Calculated properties

Calculations on BaRhIrSi2 (I-4m2, no. 119) with PET-OMat-S (machine-learned potential) yield a formation energy per atom of -0.83 eV per atom.
Calculations on TiTaV2Ge2 (P4mm, no. 99) with PET-OMAD-S (machine-learned potential) yield a formation energy per atom of -0.54 eV per atom.
With HSE06 hybrid DFT, we obtain for CaInGe (P6_3/mmc, no. 194) a formation energy per atom of -0.33 eV per atom.
With r2SCAN meta-GGA, we obtain for SrLiBi (I4_1md, no. 109) a formation energy per atom of -0.90 eV per atom.
With r2SCAN meta-GGA, we obtain for Rb2CrH5 (P4/mmm) (remark: not the ground state) a formation energy per atom of -0.24 eV per atom.
With GGA-PBEsol, we obtain for ordered PdIn0.5Al0.5 (P4/mmm, no. 123) a formation energy per atom of -0.72 eV per atom.
With MACE-MPA-0 (machine-learned potential), we obtain for Hf3Ru2Cu (P4/mmm, no. 123) a formation energy per atom of -0.56 eV per atom.
With r2SCAN meta-GGA, we obtain for PtAu2Zn3 (P4/mmm, no. 123) a formation energy per atom of -0.34 eV per atom.